Compound & Space group & Theory & Computed E$_{gap}$ [eV] \\
\hline
MgRb$_{2}$GeTe$_{4}$ & I$\bar{4}$2m & HSE06 & 1.52 \\